{"formula": "SeO2", "sg": "Pmc2_1", "case": "uniaxial [010] strain of +3%", "xc": "r2SCAN+D3(BJ)", "strain energy Es [meV atom⁻¹]": 1.259, "uniaxial stress σ (positive in tension) [GPa]": 0.940}
{"formula": "Ag2ZnPbS4", "sg": "I-4", "case": "-1% biaxial strain in the (001) plane", "xc": "DFT-PBEsol", "strain energy Es [meV atom⁻¹]": 0.750, "average in-plane stress (tensile positive) [GPa]": -0.524}
{"formula": "BeZn4S4Te", "sg": "R3m", "case": "-1.2% uniaxial strain along [11-20]", "xc": "DFT-PBEsol", "strain energy Es [meV atom⁻¹]": 0.822, "uniaxial stress σ (positive in tension) [GPa]": -1.115}
{"formula": "AgInSe2", "sg": "R-3m", "case": "uniaxial [1-100] strain of +1.5%", "xc": "r2SCAN-L", "strain energy Es [meV atom⁻¹]": -1.772, "uniaxial stress σ (positive in tension) [GPa]": 0.233}
{"formula": "chalcopyrite MgSiAs2", "case": "(110) biaxial strain, ε∥ = -3%, ε⊥ = 0", "xc": "DFT-r2SCAN", "strain energy Es [meV atom⁻¹]": 20.86, "average in-plane stress (tensile positive) [GPa]": -4.992}
{"formula": "Zn6S3Se2Te", "sg": "P3m1", "case": "-0.75% equibiaxial strain in (0001)", "xc": "DFT (LDA)", "strain energy Es [meV atom⁻¹]": 1.098, "average in-plane stress (tensile positive) [GPa]": -1.123}
{"formula": "TeS2", "sg": "P-3m1", "case": "-3% biaxial strain in the (0001) plane", "xc": "rev-vdW-DF2", "strain energy Es [meV atom⁻¹]": 15.87, "average in-plane stress (tensile positive) [GPa]": -3.622}
{"formula": "Ba2NF", "sg": "R-3m", "case": "+1.6% equibiaxial strain in (0001)", "xc": "optB88-vdW", "strain energy Es [meV atom⁻¹]": 3.186, "average in-plane stress (tensile positive) [GPa]": 1.482}
{"formula": "TiCuB", "sg": "Cmcm", "case": "-2.25% equibiaxial strain in (001)", "xc": "MACE-MPA-0 (machine-learned potential)", "strain energy Es [meV atom⁻¹]": 11.43, "average in-plane stress (tensile positive) [GPa]": -7.832}
{"formula": "ordered ZnS0.5Te0.5", "sg": "R3m", "case": "shear strain of +3.6% between the [0001] and [1-100] directions", "xc": "PET-OMat-S (machine-learned potential)", "strain energy Es [meV atom⁻¹]": 2.178, "τ_shear [GPa]": 0.800}
{"formula": "Si", "sg": "Ia-3", "case": "-2.4% biaxial strain in the (001) plane", "xc": "Stillinger-Weber (force field)", "strain energy Es [meV atom⁻¹]": 5.741, "average in-plane stress (tensile positive) [GPa]": -2.180}
{"formula": "ordered Ge0.625Si0.375", "sg": "R3m", "case": "uniaxial [11-20] strain of +1.2%", "xc": "Tersoff (force field)", "strain energy Es [meV atom⁻¹]": 1.403, "uniaxial stress σ (positive in tension) [GPa]": 1.739}
{"formula": "ScGaAlN3", "sg": "I4mm", "case": "uniaxial [001] strain of +0.8%", "xc": "PET-OMat-S (machine-learned potential)", "strain energy Es [meV atom⁻¹]": 0.462, "uniaxial stress σ (positive in tension) [GPa]": 1.796}
{"formula": "Al3AsSb2", "sg": "I-4m2", "case": "(001) biaxial strain, ε∥ = -3.6%, ε⊥ = 0", "xc": "TPSS", "strain energy Es [meV atom⁻¹]": 31.58, "average in-plane stress (tensile positive) [GPa]": -5.415}
{"formula": "half-Heusler HfPtGe", "case": "uniaxial [001] strain of +1.2%", "xc": "DFT-r2SCAN", "strain energy Es [meV atom⁻¹]": 1.111, "uniaxial stress σ (positive in tension) [GPa]": 1.535}
{"formula": "InS", "sg": "Pnnm", "case": "-1% biaxial strain in the (100) plane", "xc": "optB88-vdW", "strain energy Es [meV atom⁻¹]": 0.881, "average in-plane stress (tensile positive) [GPa]": -0.578}